Calculated properties

thermal ALD of Mo on Mo(110) using MoF6 and HCOOH, doses: 10 Pa for 2 s then 100 Pa for 10 s, with 5 s purges / a mean-field microkinetic model on optB88-vdW//rev-vdW-DF2 (worse than guessing on published processes) (remark: this model missed its lab check; saturation is unsure, as dense layers rebuild the surface; no growth of Mo, with solid MoO2 favoured; that may be false, as this functional puts deposition too far uphill) / net Mo atom uptake per ALD cycle at 100 °C 0.00 atoms/nm² / net Mo atom uptake per ALD cycle at 200 °C 0.00 atoms/nm² / net Mo atom uptake per ALD cycle at 300 °C 0.00 atoms/nm² / net Mo atom uptake per ALD cycle at 400 °C 0.00 atoms/nm²
thermal ALD of Mo3Si on Si-terminated Mo3Si(110) from MoH2Cp2, then SiH2I2, doses: 10 Pa for 2 s then 100 Pa for 10 s, with 5 s purges / a mean-field microkinetic model on r²SCAN+rVV10//rev-vdW-DF2 (worse than guessing on published processes) (remark: this model missed its lab check; growth from the precursor alone may be false; the model has no sink for the precursor's carbon, so any that stays limits growth; some by-products' volatility is assumed; no growth of Mo3Si, with solid SiC favoured; that may be false, as this functional puts deposition too far uphill) / net Mo atom uptake per ALD cycle at 400 °C 0.00 atoms/nm² / net Si atom uptake per ALD cycle at 400 °C 0.00 atoms/nm²
thermal ALD of MoSi2 on Si-terminated tetragonal MoSi2(112) from MoO2Br2, then SiCl4, then H2, doses: 10 Pa for 2 s then 100 Pa for 10 s then 100 Pa for 10 s, with 5 s purges / a mean-field microkinetic model on r²SCAN+rVV10//rev-vdW-DF2 (worse than guessing on published processes) (remark: this model missed its lab check; some by-products' volatility is assumed; saturation is unsure, as dense layers rebuild the surface; no growth of MoSi2, with solid SiO2 favoured; that may be false, as this functional puts deposition too far uphill; not yet steady) / net Mo atom uptake per ALD cycle at 400 °C 0.00 atoms/nm² / net Si atom uptake per ALD cycle at 400 °C 0.0057 atoms/nm²